Computed values

## Zn₃Cd₃S₂Se₂Te₂ (space group Pc, monoclinic), 2/2 superlattice
revPBE results
remark: doubtful: it includes the strain energy of another functional's geometry
E_f: -0.6 eV per atom

## cubic antiperovskite Sr₃GeO
DFT (PBEsol) results
E_f: -1.5 eV per atom

## vanadium(IV) selenide (space group P3̄m1, trigonal)
DFT-LDA results
remark: not the ground state; doubtful: it includes the strain energy of another functional's geometry
E_f: -0.7 eV per atom

## TiTaN (space group Cmmm, orthorhombic)
PET-OMat-S (machine-learned potential) results
E_f: -1.1 eV per atom